| compound | symmetry | system | theory | bulk modulus [GPa] |
|---|---|---|---|---|
| Mo4Co2Ta3 | P-3m1, no. 164 | - | EAM (force field) | 193 |
| Fe3CoNi8 | C2/m | - | MACE-MPA-0 (machine-learned potential) | 206 |
| YLi3As2 | P-3m1, no. 164 | - | SevenNet-l3i5 (machine-learned potential) | 56 |
| Mg4PdPt2 | R-3m | - | MACE-MPA-0 (machine-learned potential) | 81 |
| Mg4S2SeTe | P3m1, no. 156 | - | PBEsol | 48 |
| Mg4SnSiO8 | P3m1 | - | SevenNet-l3i5+D3(BJ) (machine-learned potential) | 109 |
| CsK5As2 | P3m1 | on the lattice of CsK5P2 | r2SCAN | 18 |
| Bi2Ba5OSe | P4/mmm, no. 123 | - | PBEsol | 36 |